Calculated properties

## 2-atom antimony cluster adsorbed on the α-cristobalite SiO$_2$(101) surface bearing 2.4 trimethylsiloxy and 2.4 OH groups per nm², without surface reaction
HSE06+D3(BJ)//r2SCAN+rVV10 results
remark: the same calculation in r2SCAN+rVV10 missed its lab check; may include a change of the surface itself; an atom lies within the surface
heaped or upright form energy, taken relative to the flat-lying form: -0.15 eV